Computed values

When a neutral hafnium-site vacancy (site 2 of 2) in PtHf3Se8 in P-3m1 (vs. pure elements, 36 atoms/cell) is calculated with BEEF-vdW (remark: doubtful: it includes the strain energy of another functional's geometry), the defect formation enthalpy ΔH_f is 6.9 eV. When a neutral sulfur-site vacancy (3-fold site) in copper antimony disulfide in P-1 (vs. pure elements, 32 atoms/cell) is calculated with DFT (r2SCAN), the defect formation enthalpy ΔH_f is 2.0 eV. When a neutral zirconium-on-rhodium antisite in CuRhZrSi2 in I-4m2 (vs. pure elements, 25 atoms/cell) is calculated with PET-OMat-S (machine-learned potential), the defect formation enthalpy ΔH_f is 2.1 eV. When the neutral selenium self-interstitial in spinel magnesium indium selenide (vs. pure elements, 28 atoms/cell) is calculated with DFT (r2SCAN), the defect formation enthalpy ΔH_f is 1.6 eV. When a neutral Te vacancy (next to 2 Cd and 2 Zn) in CdZn3Te4 in Pmm2 (32-atom cell, from the pure elements) is calculated with vdW-DF3-opt2 (remark: doubtful: it includes the strain energy of another functional's geometry), the defect formation enthalpy ΔH_f is 2.1 eV. We ran DFT (r2SCAN) on a neutral oxygen-site vacancy (site 4 of 4) in ordered Hf0.5Ti0.5SiO4 in P3 (vs. pure elements, 36 atoms/cell) and found that its defect formation enthalpy ΔH_f is 6.0 eV. We ran DFT (r2SCAN) on a neutral cobalt-site vacancy in Ni5Co4Fe4 in I4/m (vs. pure elements, 26 atoms/cell) and found that its defect formation enthalpy ΔH_f is 1.8 eV. When a neutral zirconium-on-hafnium antisite in ordered Hf0.5Zr0.5Cr2 in F-43m (vs. pure elements, 24 atoms/cell) is calculated with DFT-LDA (remark: doubtful: it includes the strain energy of another functional's geometry), the defect formation enthalpy ΔH_f is 0.2 eV. When a neutral sulfur-site vacancy in ordered ScTe0.5S0.5 in P63/mmc (vs. pure elements, 32 atoms/cell) is calculated with hybrid DFT (HSE06) (remark: doubtful: it includes the strain energy of another functional's geometry), the defect formation enthalpy ΔH_f is 5.0 eV. When a neutral S vacancy (site 2 of 3) in In2Ga2S5Se in C2 (30-atom cell, from the pure elements) is calculated with r2SCAN+D3(BJ) (remark: doubtful: this method may have relaxed the cell to another structure than the given one), the defect formation enthalpy ΔH_f is 3.3 eV. We ran r2SCAN+D3(BJ) on a neutral scandium-on-yttrium antisite (site 1 of 3) in InSc2Y3N6 in P4mm (vs. pure elements, 48 atoms/cell) and found that its defect formation enthalpy ΔH_f is -0.3 eV. We ran hybrid DFT (HSE06) on a neutral interstitial hydrogen atom in Ge9C in Cm (Ge-rich environment, 30 atoms per supercell) (remark: doubtful: it includes the strain energy of another functional's geometry) and found that its defect formation enthalpy ΔH_f is -0.7 eV.